{"compound": "C-type Y₂O₃", "system": "Y-site Ca neighboring O-site F, charge +1, spin 1/2, on the Y site with 6 O at a mean 2.28 Å, about C1 symmetry, nucleus: Ca with 5 O at 2.28 to 2.48 Å and 1 F at 2.43 Å, part of the defect, 2.48 Å from the atom with the most spin", "method": "r2SCAN on HSE06 geometries", "quadrupole coupling constant e²qQ/h of ⁴³Ca [MHz]": -4.64, "Voronoi atomic spin population ρ [electrons]": -0.002}